With TM, we obtain for a (0 1 0)-oriented surface of TiGeN2O in Cc (12.0 Å slab) (remark: doubtful: it includes the strain energy of another functional's geometry) a surface energy of 1.5 J/m2.

Calculations on a (1 0 0)-oriented surface of PbSbO2I in Cmcm (8.6 Å slab) with HISS (remark: doubtful: it includes the strain energy of another functional's geometry) yield a surface energy of 0.4 J/m2.

With r2SCAN+SOC, we obtain for a (10-10)-oriented surface of MgZr6Bi2 in P-62m (6.7 Å slab) (remark: doubtful: it includes the strain energy of another functional's geometry) a surface energy of 1.4 J/m2.

With r2SCAN meta-GGA, we obtain for a (1 0 0)-oriented surface of VCr8 in I4/mmm (8.5 Å slab) (remark: doubtful: a missing or small moment may come from starting with too little spin, or none) a surface energy of 4.0 J/m2.